Simulation summary

compound, symmetry, functional, remark, formation enthalpy [eV atom⁻¹]
NaCrTe2, R-3m, DFT-LDA, doubtful: it includes the strain energy of another functional's geometry, -0.4
PbSi2C3, I-4m2, PET-OMat-S (machine-learned potential), -, 0.5
AlB3N2Sb2, Pmm2, GGA-PBEsol, doubtful: it includes the strain energy of another functional's geometry, 0.2
ZrMoN2, P-6, PW91, -, -1.3